Computed values

Calculations on MgSe in P42/mnm (+0.8% biaxial strain in the (100) plane) with r2SCAN yield a lowest optical phonon frequency at Γ (imaginary shown as negative) of 28.57 cm⁻¹, an average electronic part of the relative permittivity of 4.085 and a directionally averaged long-wavelength refractive index of 2.021. In experiments on unstrained MgSe (phase not stated), the refractive index is 2.42 (at 589 nm). In experiments on unstrained MgSe (rock-salt, Fm-3m), the electronic permittivity is 5.95.

Calculations on PtAu3Al8 in Pm-3m, cubic with EAM (force field) yield a maximum zone-centre vibrational frequency of the computational cell of 236.3 cm⁻¹ and an enthalpy of mixing ΔH_mix from the Fm-3m end members AuAl2 and PtAl2 of 36.94 meV/atom.

Calculations on In3Al2P2Sb3 in R3m (-3% biaxial strain in the (0001) plane) with r2SCAN yield an energy relative to the unstrained structure of 20.82 meV/atom and a mean in-plane stress σ∥ (positive = tensile) of -4.001 GPa.

With PBEsol, we obtain for Hf3TaNb2Au2 in I4mm, tetragonal a calculated band gap of 0.00 eV.